VNbC (#122) was studied in DFT-PBEsol, where its lowest optical-branch frequency at the BZ center (negative for an imaginary mode) equals -61.77 1/cm. Nb2Cr3Mo (R-3m) (+1% biaxial strain in the (0001) plane, other dimensions held) was studied in DFT-r2SCAN, where its lowest optical-branch frequency at the BZ center (negative for an imaginary mode) equals 155.5 1/cm. In₂Hg₂Sr (#139) was studied in rev-vdW-DF2, where its lowest optical-branch frequency at the BZ center (negative for an imaginary mode) equals 22.48 1/cm. Within PET-MAD-S 1.6 (machine-learned potential), Cd3Zn3SeTe5 (P3m1) (at 0.5 GPa) is found to have a lowest optical-branch frequency at the BZ center (negative for an imaginary mode) of 20.58 1/cm. Al₅C₃N (#186) (biaxial ε_∥ = +1.5%, (10-10) plane) was studied in DFT-r2SCAN, where its lowest optical-branch frequency at the BZ center (negative for an imaginary mode) equals 83.01 1/cm, its one-third of the trace of the high-frequency dielectric tensor equals 6.554 and its direction-averaged n(0) equals 2.560. InK₂Cl₅ (#5) was studied in DFT-HSE06, where its lowest optical-branch frequency at the BZ center (negative for an imaginary mode) equals 48.99 1/cm. Within DFT-PBEsol, Te (#148) (remark: doubtful: it relaxed to a cell whose proportions differ from the given one's by over 8%) is found to have a lowest optical-branch frequency at the BZ center (negative for an imaginary mode) of 67.03 1/cm. Within PET-OMat-S (machine-learned potential), FeSr₂O₃ (#71) is found to have a lowest optical-branch frequency at the BZ center (negative for an imaginary mode) of 110.4 1/cm. Within DFT-PBEsol, ordered Sc₀.₅In₀.₅N (#166) (pressurized to 2 GPa) is found to have a lowest optical-branch frequency at the BZ center (negative for an imaginary mode) of 137.5 1/cm, a direction-averaged lattice contribution to the thermal conductivity at 300 K of 13.16 W m⁻¹ K⁻¹, a lattice contribution to the thermal conductivity normal to the c axis at 300 K of 13.75 W m⁻¹ K⁻¹, a lattice thermal conductivity parallel to c (300 K) of 11.97 W m⁻¹ K⁻¹ and an orientation-averaged phonon thermal conductivity at 300 K for isotopically pure material of 13.17 W m⁻¹ K⁻¹. GaTlFr₂Cl₆ (#225) was studied in PBE0-1/3, where its lowest optical-branch frequency at the BZ center (negative for an imaginary mode) equals 24.05 1/cm. Within DFT-HSE06, V₂Ti₄C₃ (#157) is found to have a lowest optical-branch frequency at the BZ center (negative for an imaginary mode) of 165.2 1/cm. AuSrSb (#187) was studied in DFT-r2SCAN, where its lowest optical-branch frequency at the BZ center (negative for an imaginary mode) equals 35.87 1/cm. Within DFT-HSE06, Ca3Cd2Cu2As4 (P-3m1) (on the lattice of Ca3Mg2Cu2As4) is found to have a lowest optical-branch frequency at the BZ center (negative for an imaginary mode) of 51.73 1/cm. ZnScAsSe (R3m) was studied in optB88-vdW, where its lowest optical-branch frequency at the BZ center (negative for an imaginary mode) equals 50.48 1/cm. Within DFT-HSE06, Cu₂Mg₂Ba₃P₄ (#164) is found to have a lowest optical-branch frequency at the BZ center (negative for an imaginary mode) of 52.23 1/cm. Within DFT (LDA), InKO₂ (#194) (biaxial ε_∥ = +1%, (11-20) plane) is found to have a lowest optical-branch frequency at the BZ center (negative for an imaginary mode) of 56.16 1/cm. Within DFT (LDA), Ga2Al3P4As (Imm2) (at 8 GPa) is found to have a lowest optical-branch frequency at the BZ center (negative for an imaginary mode) of 69.79 1/cm. ilmenite-type SnZnO₃ (#148) (uniaxial strain ε = +1.2% along [0001]) was studied in PET-MAD-S 1.6 (machine-learned potential), where its lowest optical-branch frequency at the BZ center (negative for an imaginary mode) equals 115.2 1/cm. MoTa₅ (#65) was studied in DFT-r2SCAN, where its lowest optical-branch frequency at the BZ center (negative for an imaginary mode) equals 92.19 1/cm. Y₂C electride (#166) ((0001) biaxial strain, ε_∥ = +1.6%, ε_⊥ = 0) was studied in DFT-PBEsol, where its lowest optical-branch frequency at the BZ center (negative for an imaginary mode) equals 130.6 1/cm. Within BEEF-vdW, Zr₃Mg (#139) (biaxial ε_∥ = +1.5%, (001) plane) is found to have a lowest optical-branch frequency at the BZ center (negative for an imaginary mode) of 111.8 1/cm. Ti₂Si₅C₇ (#160) was studied in B3LYP, where its lowest optical-branch frequency at the BZ center (negative for an imaginary mode) equals 67.60 1/cm. Within DFT-PBEsol, In4SnS3 (I4/mmm) (on the lattice of In4GeS3) is found to have a lowest optical-branch frequency at the BZ center (negative for an imaginary mode) of 34.16 1/cm. Within DFT-HSE06, TlKGe₂Br₆ (#146) is found to have a lowest optical-branch frequency at the BZ center (negative for an imaginary mode) of 24.29 1/cm. Pt₃PdZr₄Ge₄ (#215) was studied in DFT-r2SCAN, where its lowest optical-branch frequency at the BZ center (negative for an imaginary mode) equals 101.0 1/cm. Within DFT-HSE06, NbTiN₂ (#51) is found to have a lowest optical-branch frequency at the BZ center (negative for an imaginary mode) of 190.5 1/cm. Mg₂Ge₂PBi₃ (#5) (under +6.75% shear between [001] and [010]) was studied in DFT-r2SCAN, where its lowest optical-branch frequency at the BZ center (negative for an imaginary mode) equals 28.49 1/cm. ZnCd₃Te₃S (#25) was studied in DFT-r2SCAN, where its lowest optical-branch frequency at the BZ center (negative for an imaginary mode) equals 31.47 1/cm. ordered Cs₀.₂₅K₀.₇₅Cl (#65) (biaxial ε_∥ = +3%, (010) plane) was studied in DFT-HSE06, where its lowest optical-branch frequency at the BZ center (negative for an imaginary mode) equals 45.20 1/cm. Within DFT-PBEsol, BaPdO3 (P63mc) is found to have a lowest optical-branch frequency at the BZ center (negative for an imaginary mode) of 82.29 1/cm, a one-third of the trace of the high-frequency dielectric tensor of 5.710, a direction-averaged n(0) of 2.390 and a n_e − n_o of 0.656. Ti₂Zr₂GeSi (#99) (biaxial ε_∥ = +2%, (001) plane) was studied in PET-OMat-S (machine-learned potential), where its lowest optical-branch frequency at the BZ center (negative for an imaginary mode) equals 118.1 1/cm. ZrHfCSi (#31) was studied in DFT-PBEsol, where its lowest optical-branch frequency at the BZ center (negative for an imaginary mode) equals 82.60 1/cm.